Computed values

- gaseous PdCp(NH2), name: amido(cyclopentadienyl)palladium: CCSD(T)//ωB97X-D3(BJ) (remark: not checked against measurements) vertical electron affinity 0.91 eV, adiabatic electron affinity (the anion is rearranged) 1.49 eV
- gaseous MoCl5(SMe), name: pentachloro(methanethiolato)molybdenum: r2SCAN-D4//ωB97X-D3(BJ) (remark: not checked against measurements) vertical electron affinity 3.39 eV
- gaseous Cr(CO)5(NH3), name: amminepentacarbonylchromium: r2SCAN-D4//ωB97X-D3(BJ) (remark: not checked against measurements) vertical electron affinity 0.71 eV, adiabatic electron affinity (the anion is in loosely held pieces) 1.33 eV, anion vertical detachment energy (the anion is in loosely held pieces) 2.63 eV